DFT results

Ti10NiSnSb4 in C2, neutral Ti-on-Sb antisite, 32-atom cell by r2SCAN -> mean outward shift of the defect site's first shell of neighbours -0.077 Å, largest shift of a host atom 0.245 Å
BaNiF4(010) in No. 36, thickness t = 14.4 Å by PET-OMat-S (machine-learned potential) -> surface energy 0.30 J/m2
CaAuGa6 in P4/mmm, Li substituting for Au, 1 in 4 by r2SCAN -> substitution energy 0.61 eV
Ca2Zn4AlSn3 in No. 21 by SG4 -> density of states within about 0.4 eV of the Fermi level 0.274 states/eV per atom
Cu7Al3 in No. 12 by LDA (remark: doubtful: it includes the strain energy of another functional's geometry) -> formation energy -0.22 eV/atom
Ru3PtCu2Al2 in Fmmm by MACE-MPA-0 (machine-learned potential) -> formation energy -0.28 eV/atom
ordered HfS1.5Se0.5, neutral Hf vacancy defect (next to 3 S and 3 Se) in a sheet, 36 atoms per supercell by r2SCAN+rVV10 (remark: doubtful: the moment doesn't fit the electron count, so bands are partly filled on this k-mesh) -> net spin moment of the cell 1.499 μB, largest spin moment on one atom 0.604 μB
LiCrBr4 in P2/m, sheet, 2 layers by TASK -> electron affinity 5.85 eV
TiGeTe4 in Cmc21, sheet, 2 layers by HSE06+D3(BJ) -> electron effective mass 0.46 m_e
ZrTiFe2Ir2Al2 in No. 115, neutral antisite Ir on the Al sublattice (site 1 of 2), 32-atom simulation cell, with respect to the elemental phases by r2SCAN+rVV10 (remark: doubtful) -> formation energy 2.28 eV
Sc8RuCu2(110) in No. 12, thickness t = 4.5 Å by PBEsol -> work function 3.00 eV
8H-ZnS, Mo on the Zn site (site 2 of 4), 1 in every 24 substituted by HSE06 (remark: doubtful: it includes the strain energy of another functional's geometry) -> substitution energy 3.41 eV
cation-ordered rock-salt Li3NbO4, Cd on the Li site, 1 in every 12 substituted by r2SCAN+D3(BJ) -> net spin moment of the cell 1 μB, largest spin moment on one atom 0.341 μB
SrCa2Mg3O6 in No. 12 by r2SCAN -> hole mass (harmonic mean over directions) 0.927 m_e, energy of mixing from SrCa5O6 and SrMg5O6 in the C2/m structure 62.76 meV/atom
Ba2Ag2Sn in No. 15 by PBEsol -> lowest optical phonon at the zone centre (negative if imaginary) 52.42 cm⁻¹
Na2BaMgP2O8 in No. 147, S on the O site (5-fold site), 1 in every 24 substituted by r2SCAN -> substitution energy 3.36 eV
wurtzite ZnTe in P63mc, Ge substituting for Zn, 1 in 18 by r2SCAN -> lattice constant a 4.334 Å, lattice constant c 7.150 Å, mean distance from the doped site to its 4 nearest neighbours 2.862 Å, change in volume per atom 1.706 %
Cd3STe2(11-20) in No. 156, thickness t = 11.1 Å by PBEsol+D3(BJ) -> electron affinity 4.24 eV
Ca2AgSbS4 in No. 10 by HSE06 -> theoretical band gap 1.75 eV
In5CN4 in No. 87 by r2SCAN -> density of states within about 0.4 eV of the Fermi level 0.391 states/eV per atom
Sb3O4Cl in No. 13, neutral Sb vacancy defect (3-fold site), 32-atom simulation cell, with respect to the elemental phases by r2SCAN -> formation energy 4.10 eV
Hf2Co2In, thin (100)-oriented layer, roughly 7 angstroms thick, using the ordered phase's crystallographic axes by r2SCAN -> theoretical band gap 0.00 eV
Mg3Pt12Au in No. 123, Zn on the Mg site (site 1 of 2), 1 in every 6 substituted by MACE-MPA-0 (machine-learned potential) -> substitution energy 1.10 eV
Pb2TeO5 in P-1, neutral Te-on-Pb antisite (site 2 of 2), 32-atom cell by HSE06 -> mean outward shift of the defect site's first shell of neighbours -0.124 Å, largest shift of a host atom 1.033 Å